perovskite SrZrO3 with 6 Zr replaced by Hf in a supercell of 8 formula units, 1 SQS cell, unstressed, sp. gr. P21/m, apc ≤ bpc ≤ cpc, monodomain, 0 K, const. strain by DFT (LDA) (remark: the same calculation in r2SCAN+rVV10 missed its lab check) => minimum eigenvalue of the total (electronic + ionic) dielectric tensor 26.8, principal static dielectric constant ε2 (ε1 ≤ ε2 ≤ ε3) 29.6, highest principal value of the static permittivity tensor 30.6
rutile TiO2 with 2 La for Ti and 2 interstitial Li in 8 formula units, lowest arrangement found, stress-free, space group P1, the ideal rutile cell's axes a ≤ b, single domain at 0 K and fixed strain by DFT-PBEsol (remark: the same calculation in r2SCAN+rVV10 missed its lab check; the rutile cell is partly reconstructed; undoped rutile TiO2 comes out much too soft) => minimum eigenvalue of the total (electronic + ionic) dielectric tensor 14.9, principal static dielectric constant ε2 (ε1 ≤ ε2 ≤ ε3) 20.2, highest principal value of the static permittivity tensor 30.3